[LDA] KRbCu2C4 (P4/mmm), superlattice period 1 + 1 (remark: doubtful: it includes the strain energy of another functional's geometry): formation enthalpy = 0.55 eV atom⁻¹
[GGA-PBEsol] Sc2Rh4Ni2BC (P4/mmm), 2 + 2 superlattice: volume = 12.7 Å3/atom
[GGA-PBEsol] NiPtAuZn (P4/mmm), superlattice period 1 + 1: formation enthalpy = -0.22 eV atom⁻¹
[PET-OMat-S (machine-learned potential)] MoCo3Pt4 (I4/mmm): formation enthalpy = -0.14 eV atom⁻¹